Formula & Symmetry & Functional & Remark & ΔH_mix relative to ScIn2Te4 (R-3m) and ScIn2S4 (R-3m) [meV atom⁻¹] \\
\hline
Sc2In4Te5S3 & Pm & PET-OMAD-S (machine-learned potential) & doubtful: it includes the strain energy of another functional's geometry & 17.28 \\
Sc2In4TeS7 & Pm & GAM & doubtful: it includes the strain energy of another functional's geometry & -3.590 \\